Computed values

compound & space group & system & functional & remark & result \\
\hline
ZnAl2Se4 & I-42m & +2% biaxial strain in the (110) plane & DFT (PBEsol) & without LO-TO splitting & highest phonon wavenumber at q = 0 (without LO–TO splitting) 397 1/cm \\
ordered YSc0.5In0.5N2 & P4/mmm, no. 123 & (001) plane strained biaxially by -1.5% & r2SCAN meta-GGA & - & strain component in the direction normal to (001) 0.926 % \\
BaZnGa2Al & I-4m2, no. 119 & - & BEEF-vdW & - & atomic volume 23.0 A^3/atom \\
In3Te4 & R-3m, no. 166 & (0001) plane strained biaxially by +1%, remaining dimensions unchanged & r2SCAN+D3(BJ) & without LO-TO splitting & highest phonon wavenumber at q = 0 (without LO–TO splitting) 155 1/cm \\